Computed values

With r2SCAN, we obtain for CuNb5Ti4 (R-3m) a density of 7.08 g/cc, a decomposition energy ΔEd (compound minus competing phases) of 88 meV atom⁻¹, a crystal binding energy relative to isolated atoms of 5.43 eV/atom and an electronic DOS g(EF) of 1.12 per eV per atom.
Calculations on Mo2O11P2 (C2/m) with r2SCAN+U yield a net magnetic moment μ of 0.00 μB per atom.